Calculations on a freestanding 0.31-nm-thick (010)-oriented thin film of RhSi (rhodium silicide) in Pnma (2-layer slab) with DFT-r2SCAN yield an electronic density of states at the Fermi energy, N(EF) of 0.508 states/(eV atom).